RuP4 in P41212 (temperature: 300) was studied in Boltzmann equation in PET-MAD, on a structure that the potential relaxed and DFT didn't, where its coherence fraction κ_C/κ_L at 300 K (MLIP, BTE) equals 1.78 %, its τ_4ph⁻¹/τ_tot⁻¹ for heat-carrying phonons at T = 300 K (machine-learned potential, Boltzmann equation) equals 2.6 %, its thermal-conductivity-weighted median phonon mean free path at 300 K from the BTE with a machine-learning interatomic potential equals 95.2 nm, its a-axis lattice thermal conductivity at 300 K (BTE, machine-learned potential) equals 16.41 W m⁻¹ K⁻¹, its MLIP-based phonon thermal conductivity in the b direction at 300 K from Boltzmann transport theory equals 16.41 W m⁻¹ K⁻¹ and its κ_L,c(300 K) from MLIP + phonon BTE equals 16.63 W m⁻¹ K⁻¹. Within r2SCAN+rVV10, ZnGeSe3 in I-42d is found to have a modulus of rigidity (G) of 23 GPa and a Young's modulus E of 60 GPa. InGeTe2 in P4/mmm was studied in PBEsol, where its average volume per atom equals 27.5 Å3/atom. rhombohedral barium lead bismuth oxide Ba₄PbBi₃O₁₂ in R3̄, rhombohedral was studied in r2SCAN, from the optical spectrum, where its conduction-electron plasma energy equals 2.37 eV.